Calculated properties

We ran OFR2 on a neutral Ga antisite on the As site (site 1 of 6) in rhombohedral AlGa$_6$As$_6$Sb (space group R3m, no. 160) (42-atom supercell, referenced to the pure elements) (remark: doubtful: it includes the strain energy of another functional's geometry) and found that its formation energy is 1.73 eV.
We ran r²SCAN on a neutral vacant Ge site in cubic Ir$_7$Y$_4$Ge$_6$ (space group Im$\bar{3}$m, no. 229) (34-atom supercell, referenced to the pure elements) and found that its formation energy is 3.10 eV.
When a neutral Na vacancy (site 2 of 2) in NaAuGe (space group Imm2) (24-atom cell, from the pure elements) is calculated with PET-OMat-S (machine-learned potential), the formation energy is 1.38 eV.
We ran GGA-PBEsol on a neutral vacant N site (site 5 of 6) in trigonal Ti$_2$HfCr$_3$N$_6$ (space group P3m1, no. 156) (48-atom supercell, referenced to the pure elements) and found that its formation energy is 2.87 eV.